DFT results

| Crystal | Case | Method | Remark | Result |
|---|---|---|---|---|
| non-crystalline In-Ga oxide of metal composition In:Ga = 3:1 | Ga atom (bonded to 5 O; to 4 O without the defect; 3.59 Å from the defect) at an O vacancy holding one H (charge -1; as H on metal; the missing O was bonded to 2 In and 1 Ga; nearest metals In at 2.0 Å, In at 2.0 Å, In at 3.4 Å, In at 3.4 Å and In at 3.5 Å) | LAK on r2SCAN geometries | such values missed their lab check; a learned potential made the glass; metals trap two of the electrons, and in HSE06 such forms are almost never as stable as charge +1 | nuclear quadrupole coupling constant C_Q of ⁷¹Ga -5.5 MHz |
| non-crystalline InGaZnO4 | Ga atom (bonded to 5 O; 3.49 Å from the defect) at interstitial H (charge -1; as H on metal; nearest metals Zn at 1.7 Å, Zn at 1.8 Å, Ga at 3.0 Å, Ga at 3.0 Å and Zn at 3.2 Å) | HSE06 on r2SCAN geometries | such values missed their lab check; a learned potential made the glass; usually not the lowest form at this charge | nuclear quadrupole coupling constant C_Q of ⁷¹Ga 13.1 MHz |
| non-crystalline In–Ga–Zn oxide with [In]:[Ga]:[Zn] = 1:4:1 | Ga atom (bonded to 4 O; 2.62 Å from the defect) at an O vacancy (charge +2; the missing O was bonded to 1 In and 2 Ga; nearest metals Ga at 2.6 Å, In at 2.7 Å, Ga at 3.1 Å, Ga at 3.3 Å and Zn at 3.4 Å) | r2SCAN | such values missed their lab check; a learned potential made the glass; includes a lasting rearrangement of the glass | nuclear quadrupole coupling constant C_Q of ⁷¹Ga 18.0 MHz; electric field gradient asymmetry parameter 0.76 |
| non-crystalline In-Ga oxide of metal composition In:Ga = 1:1 | Ga atom (bonded to 4 O at 1.85 to 1.89 Å), quenched structure 3, no defects | LAK on r2SCAN geometries | such values missed their lab check; a learned potential made the glass | nuclear quadrupole coupling constant C_Q of ⁷¹Ga 10.0 MHz |
| non-crystalline In–Ga–Zn oxide with [In]:[Ga]:[Zn] = 1:3:2 | Ga atom (with a share of the trapped electrons; neighbours O at 1.84, 1.89 and 1.91 Å; nearest metal In at 2.70 Å; 1.37 Å from the defect) at an O vacancy holding one H (charge -1; as H on metal; the missing O was bonded to 3 Ga; nearest metals Ga at 1.4 Å, In at 2.1 Å, Zn at 2.4 Å, Ga at 3.3 Å and Ga at 3.4 Å) | LAK on r2SCAN geometries | such values missed their lab check; a learned potential made the glass; metals trap two of the electrons, and in HSE06 such forms are almost never as stable as charge +1 | nuclear quadrupole coupling constant C_Q of ⁷¹Ga 15.1 MHz; electric field gradient asymmetry parameter 0.69 |
| non-crystalline In–Ga–Zn oxide with [In]:[Ga]:[Zn] = 3:2:1 | Ga atom (bonded to 4 O; 2.65 Å from the defect) at interstitial H (charge -1; as H on metal; nearest metals In at 1.7 Å, In at 2.0 Å, Ga at 2.6 Å, Ga at 2.7 Å and Ga at 3.5 Å) | LAK on r2SCAN geometries | such values missed their lab check; a learned potential made the glass; usually not the lowest form at this charge | nuclear quadrupole coupling constant C_Q of ⁷¹Ga -16.7 MHz |
| amorphous In-Ga-Zn oxide (In:Ga:Zn = 2:1:1) | Ga atom (bonded to 4 O at 1.81 to 1.88 Å), defect-free, quenched sample 6 | HSE06 on r2SCAN geometries | such values missed their lab check; a learned potential made the glass | nuclear quadrupole coupling constant C_Q of ⁷¹Ga 12.2 MHz |
| non-crystalline In–Ga–Zn oxide with [In]:[Ga]:[Zn] = 1:1:2 | Ga atom (bonded to 5 O; 3.74 Å from the defect) at interstitial H (charge -1; as H on metal; nearest metals Zn at 1.5 Å, In at 2.0 Å, In at 3.3 Å, Zn at 3.6 Å and In at 3.7 Å) | LAK on r2SCAN geometries | such values missed their lab check; a learned potential made the glass; usually not the lowest form at this charge; includes a lasting rearrangement of the glass | nuclear quadrupole coupling constant C_Q of ⁷¹Ga -21.0 MHz |
| non-crystalline Ga2O3 | Ga atom (bonded to 4 O; to 5 O without the defect; 3.41 Å from the defect) at an O vacancy (charge 0; the missing O was bonded to 3 Ga; nearest metals Ga at 1.3 Å, Ga at 1.8 Å, Ga at 1.9 Å, Ga at 3.2 Å and Ga at 3.4 Å) | r2SCAN | such values missed their lab check; a learned potential made the glass; includes a lasting rearrangement of the glass; the sign means little, as η is near 1 | nuclear quadrupole coupling constant C_Q of ⁷¹Ga -20.1 MHz; electric field gradient asymmetry parameter 0.94 |
| amorphous In-Ga oxide (In:Ga = 2:1) | Ga atom (bonded to 5 O; 3.89 Å from the defect) at an O vacancy holding one H (charge +1; as H on metal; the missing O was bonded to 2 In and 1 Ga; nearest metals In at 2.0 Å, In at 2.1 Å, Ga at 2.8 Å, In at 3.1 Å and Ga at 3.2 Å) | LAK on r2SCAN geometries | such values missed their lab check; a learned potential made the glass; includes a lasting rearrangement of the glass | nuclear quadrupole coupling constant C_Q of ⁷¹Ga 12.4 MHz |
| non-crystalline Ga-Zn oxide of metal composition Ga:Zn = 1:2 | Ga atom (bonded to 4 O; 3.89 Å from the defect) at interstitial H (charge -1; as H on metal; nearest metals Zn at 1.6 Å, Zn at 1.7 Å, Zn at 2.9 Å, Ga at 3.0 Å and Zn at 3.2 Å) | HSE06 on r2SCAN geometries | such values missed their lab check; a learned potential made the glass; usually not the lowest form at this charge | nuclear quadrupole coupling constant C_Q of ⁷¹Ga -10.4 MHz |
| non-crystalline In–Ga–Zn oxide with [In]:[Ga]:[Zn] = 3:1:1 | Ga atom (bonded to 4 O; 3.45 Å from the defect) at interstitial H (charge -1; as H on metal; nearest metals Zn at 1.7 Å, In at 1.9 Å, Zn at 2.5 Å, Ga at 3.0 Å and In at 3.1 Å) | r2SCAN | such values missed their lab check; a learned potential made the glass; usually not the lowest form at this charge | nuclear quadrupole coupling constant C_Q of ⁷¹Ga 15.9 MHz; electric field gradient asymmetry parameter 0.30 |
| non-crystalline In–Ga–Zn oxide with [In]:[Ga]:[Zn] = 1:2:1 | Ga atom (bonded to 4 O; 3.19 Å from the defect) at interstitial H (charge +1; as a hydroxyl; nearest metals Ga at 2.4 Å, Ga at 2.4 Å, Ga at 2.7 Å, Ga at 2.8 Å and Ga at 3.2 Å) | r2SCAN | such values missed their lab check; a learned potential made the glass; includes a lasting rearrangement of the glass | nuclear quadrupole coupling constant C_Q of ⁷¹Ga 12.9 MHz; electric field gradient asymmetry parameter 0.32 |
| non-crystalline In-Ga oxide of metal composition In:Ga = 1:5 | Ga atom (bonded to 4 O at 1.82 to 1.87 Å) (the higher in coupling of 2 such), quenched structure 1, no defects | r2SCAN with semicore states | such values missed their lab check; a learned potential made the glass | nuclear quadrupole coupling constant C_Q of ⁷¹Ga 8.3 MHz |
| non-crystalline Ga-Zn oxide of metal composition Ga:Zn = 5:1 | Ga atom (bonded to 5 O; 3.71 Å from the defect) at interstitial H (charge +1; as a hydroxyl; nearest metals Ga at 2.4 Å, Ga at 2.6 Å, Ga at 2.6 Å, Ga at 2.8 Å and Ga at 3.4 Å) | HSE06 on r2SCAN geometries | such values missed their lab check; a learned potential made the glass; includes a lasting rearrangement of the glass | nuclear quadrupole coupling constant C_Q of ⁷¹Ga 23.8 MHz |
| non-crystalline In-Ga oxide of metal composition In:Ga = 1:2 | Ga atom (bonded to 4 O; 3.70 Å from the defect) at an O vacancy holding one H (charge +1; as H on metal; the missing O was bonded to 1 In and 2 Ga; nearest metals Ga at 1.9 Å, Ga at 2.0 Å, In at 2.3 Å, In at 3.3 Å and Ga at 3.5 Å) | LAK on r2SCAN geometries | such values missed their lab check; a learned potential made the glass | nuclear quadrupole coupling constant C_Q of ⁷¹Ga -14.0 MHz |
| non-crystalline Ga-Zn oxide of metal composition Ga:Zn = 2:1 | Ga atom (neighbours O at 1.83, 1.84 and 1.88 Å; H at 1.56 Å; nearest metal Ga at 2.96 Å; 1.56 Å from the defect) at interstitial H (charge -1; as H on metal; nearest metals Ga at 1.6 Å, Ga at 2.1 Å, Ga at 2.9 Å, Zn at 3.1 Å and Zn at 3.2 Å) | HSE06 on r2SCAN geometries | such values missed their lab check; a learned potential made the glass; usually not the lowest form at this charge; includes a lasting rearrangement of the glass | nuclear quadrupole coupling constant C_Q of ⁷¹Ga -14.0 MHz; electric field gradient asymmetry parameter 0.42 |
| amorphous In-Ga-Zn oxide (In:Ga:Zn = 2:2:1) | Ga atom (bonded to 4 O at 1.82 to 1.84 Å), defect-free, quenched sample 4 | r2SCAN with semicore states | such values missed their lab check; a learned potential made the glass | nuclear quadrupole coupling constant C_Q of ⁷¹Ga -16.6 MHz |
| non-crystalline In–Ga–Zn oxide with [In]:[Ga]:[Zn] = 2:1:2 | Ga atom (bonded to 4 O; 3.70 Å from the defect) at interstitial H (charge -1; as H on metal; nearest metals Zn at 1.7 Å, In at 1.8 Å, In at 2.4 Å, In at 3.1 Å and Zn at 3.6 Å) | r2SCAN | such values missed their lab check; a learned potential made the glass; usually not the lowest form at this charge | nuclear quadrupole coupling constant C_Q of ⁷¹Ga -13.0 MHz; electric field gradient asymmetry parameter 0.60 |
| non-crystalline In–Ga–Zn oxide with [In]:[Ga]:[Zn] = 1:1:4 | Ga atom (bonded to 4 O; 3.69 Å from the defect) at an O vacancy holding one H (charge +1; as H on metal; the missing O was bonded to 1 In, 1 Ga and 2 Zn; nearest metals Ga at 1.9 Å, Zn at 2.0 Å, In at 2.5 Å, Zn at 2.6 Å and Zn at 3.3 Å) | HSE06 on r2SCAN geometries | such values missed their lab check; a learned potential made the glass | nuclear quadrupole coupling constant C_Q of ⁷¹Ga 12.1 MHz |
| non-crystalline In–Ga–Zn oxide with [In]:[Ga]:[Zn] = 4:2:3 | Ga atom (bonded to 4 O; 3.47 Å from the defect) at interstitial H (charge -1; as H on metal; nearest metals Zn at 1.7 Å, In at 2.0 Å, Ga at 2.5 Å, Zn at 3.0 Å and In at 3.1 Å) | r2SCAN | such values missed their lab check; a learned potential made the glass; usually not the lowest form at this charge; includes a lasting rearrangement of the glass | nuclear quadrupole coupling constant C_Q of ⁷¹Ga 16.0 MHz; electric field gradient asymmetry parameter 0.58 |